{"formula": "the aqueous equilibrium [YF2(H2O)6]⁺ ⇌ [YF2(OH)(H2O)5] + H⁺", "xc": "ωB97M-V/SMD//B3LYP-D4 with 12 explicit outer waters", "remark": "this method missed its lab check; the method's mean absolute error on like measurements is 1.6 log units", "−log Ka at 25 °C": 10.0, "standard Gibbs energy of reaction (ΔrG°) at 25 °C [kJ mol⁻¹]": 56.9}
{"formula": "zinc-blende SiGe", "sg": "F-43m", "case": "Pt migration by the interstitial mechanism, an ordered alloy, path: the lowest for long-range travel, charge 0", "xc": "DFT-PBEsol", "remark": "not checked against measurements", "minimum eigenvalue of ΔPij = Pij(saddle) − ⟨Pij(ground state)⟩, averaged over orientations, P being the elastic dipole tensor (positive for expansion) [eV]": -4.8, "ΔP2 (ΔP1 ≤ ΔP2 ≤ ΔP3), principal values of the saddle-point elastic dipole minus the orientation-averaged ground-state dipole, positive = expansive [eV]": -4.3, "ΔP_max, largest principal elastic dipole of the transition state after subtracting the orientation-averaged ground-state dipole (positive for dilatation of the crystal) [eV]": 2.7}